Simulation summary

Within LDA, a (100) slab of In2PtSc (I4/mmm) (11.2 Å thick film) is found to have a workfunction of 4.00 eV.
A (010) slab of CdS3SeZn3 (Cm) (3.9 Å thick film) was studied in PET-OMat-S (machine-learned potential), where its surface energy equals 0.26 J/m2.
The (100) surface of In3N2P (Imm2) (7.4 Å film) was studied in BEEF-vdW (remark: doubtful: it includes the strain energy of another functional's geometry), where its surface energy equals 0.87 J/m2.
A (101) slab of PdSr2 (I4/mcm) (10.1 Å thick film) was studied in HSE12s, where its workfunction equals 2.59 eV.
Within r2SCAN+rVV10, Bi8Te3 (R-3m) is found to have a VRH shear modulus G of 19.71 GPa, a modulus of elasticity (Hill average) of 49.90 GPa, an elastic stiffness c11 of 76.05 GPa, an elastic stiffness c12 of 24.40 GPa and an elastic stiffness c13 of 24.84 GPa.
Within r2SCAN+D3(BJ), AgCuGa2Se4 (I-4) is found to have a volume per atom of 22.9 Å3/atom.
The (11-20) surface of BaSrRhGe (R3m) (6.5 Å film) was studied in HSEsol+SOC, where its theoretical band gap equals 0.00 eV.
A neutral Y self-interstitial in HfNiY (P4/nmm) (24-atom supercell) was studied in HSE06, where its density of states within about 0.4 eV of the Fermi energy equals 0.541 states/eV per atom.
Within r2SCAN, the (110) surface of Ti2ZnO (Cmcm) (8.7 Å film) is found to have a surface energy of 1.83 J/m2.
Mo3PtS4Te4 (R3m) was studied in PET-MAD-S 1.6 (machine-learned potential), where its E_form equals -0.58 eV per atom.
Fe3Al (Fm-3m) was studied in mBEEF, where its density of states within about 0.4 eV of the Fermi energy equals 0.826 states/eV per atom, its spin polarization near the Fermi level equals -56.44 % and its largest local spin magnetic moment μ_spin equals 2.563 Bohr magnetons. In the lab, it shows an ordered moment of 1.46 μB (D03, for Fe, Fe1 site).
Within optPBE-vdW, VCl2I (Cmcm) is found to have a density of states within about 0.4 eV of the Fermi energy of 0.615 states/eV per atom, a spin polarization near the Fermi level of 93.32 % and a largest local spin magnetic moment μ_spin of 1.903 Bohr magnetons.
Substitutional Be on the Pt site in orthorhombic platinum monosilicide (site fraction 1/16) was studied in HSE06 (remark: doubtful), where its substitution energy equals 2.39 eV.
Within r2SCAN, a (110) slab of Ni7Pt3 (C2/m) (14.0 Å thick film) is found to have a surface energy of 2.35 J/m2.
Within rev-vdW-DF2, a neutral La vacancy in La2Rh3PtP4 (C222) (30-atom cell) is found to have a density of states within about 0.4 eV of the Fermi energy of 0.539 states/eV per atom.
Within PBEsol, a neutral missing O atom (next to 2 Ga and 2 V) in Ga2O4V (Imma) (28-atom supercell) is found to have a density of states within about 0.4 eV of the Fermi energy of 0.294 states/eV per atom, a total spin magnetic moment of the cell of 0.000 Bohr magnetons and a largest local spin magnetic moment μ_spin of 1.866 Bohr magnetons.
A neutral Cd-on-Ga antisite in CdGa2SiO6 (P-3m1) (40-atom cell) was studied in r2SCAN, where its largest local spin magnetic moment μ_spin equals 0.227 Bohr magnetons.
The (010) surface of SnGeTe2 (Cm) (6.4 Å film) was studied in HSE06, where its theoretical band gap equals 0.61 eV.
P substituting for Se (next to 2 Cu and 2 Rh) in Cu2RhSe4 (P2/m) (1 in 16) was studied in r2SCAN, where its substitution energy equals 0.60 eV.
chalcopyrite ZnGeSb2 (I-42d) was studied in PET-OMat-S (machine-learned potential), where its E_form equals 0.00 eV per atom.
A neutral In vacancy in Sr3In2As4 (C2/m) (27-atom cell) was studied in optPBE-vdW, where its theoretical largest spacing between adjacent energy levels near the Fermi level equals 0.490 eV and its theoretical gap between the highest occupied and lowest unoccupied levels equals 0.000 eV.
Within MS-PBEl, substitutional Sn on the Ga site (next to 1 Ga and 3 Te) in a sheet of ordered GaTe0.5S0.5 (site fraction 1/18) (remark: doubtful) is found to have a workfunction of 3.80 eV.
Substitutional In on the Sn site (site 1 of 3) in Ir5Sn7 (I4mm) (site fraction 1/21) was studied in r2SCAN+SOC, where its density of states within about 0.4 eV of the Fermi energy equals 0.370 states/eV per atom.
Cd substituting for Ti (next to 9 Pd and 5 Ti) in Ti3Pd5 (P4/mmm) (8.33% Cd) was studied in r2SCAN+SOC, where its density of states within about 0.4 eV of the Fermi energy equals 0.623 states/eV per atom.
Within r2SCAN, a (010)-oriented slab of Ca2CdPt2 (approximately 9 Å thick) is found to have a density of states within about 0.2 eV of the Fermi energy of 0.352 states/eV per atom.
Within r2SCAN, substitutional vanadium on the Nb site (site 3 of 6) in Nb14PtW (Cmmm) (site fraction 1/28) is found to have a substitution energy of 0.30 eV.
The (100) surface of Pb5Se4Te (Immm) (8.7 Å film) was studied in r2SCAN, where its average distance from each atom to its closest neighbor equals 2.873 Å, its separation of the film's two opposite outermost atomic planes equals 6.979 Å and its shortest nearest-neighbor distance equals 2.842 Å.
Within r2SCAN+SOC, the (010) surface of Zr4TiZn (Cmmm) (12.9 Å film) is found to have a workfunction of 3.87 eV.
A (110) slab of CsCl-type AlOs (12.7 Å thick film) was studied in HSE06, where its theoretical band gap equals 0.00 eV. Experiment gives bulk AlOs (Pm-3m) a band gap of 0 eV (a metal, no gap).
Se substituting for Sb (site 1 of 3) in Ga4AlSb5 (I-4m2) (1 in 15) was studied in r2SCAN, where its substitution energy equals 0.08 eV.
Within r2SCAN, MgPb3S4 (R-3m) is found to have a unit-cell edge length a of 4.071 Å and a unit cell dimension c of 40.72 Å.
Within r2SCAN+SOC, Ag7Cu3 (P4mm) is found to have a density of states within about 0.2 eV of the Fermi energy of 0.267 states/eV per atom.